rock-salt stannous sulfide / MACE-MPA-0 (machine-learned potential) / bulk modulus: 58 GPa [lab value: SnS (gamma): bulk modulus 86 GPa]
SrCu₂PbSb₂ (space group P-3m1) / HSE / bulk modulus: 53 GPa
MgPd₆In (space group P4/mmm) / HSE / bulk modulus: 141 GPa
TiVPd₁₀ (space group C2/m) / PET-OMat-S (machine-learned potential) / bulk modulus: 167 GPa
MnPt4Pd3 (space group I4/mmm) / MACE-MPA-0 (machine-learned potential) / bulk modulus: 202 GPa
In₇NAs₆ (space group R3m) / PET-OMat-S (machine-learned potential) / bulk modulus: 52 GPa
Rb₂CdPb (space group Cmcm), constrained to the Cs₂CdPb lattice / PET-MAD-S 1.6 (machine-learned potential) / bulk modulus: 7 GPa
ordered Cs₀.₅K₀.₅ZnP (space group P-3m1), constrained to the CsKZn₂As₂ lattice / PET-OMat-S (machine-learned potential) / bulk modulus: 20 GPa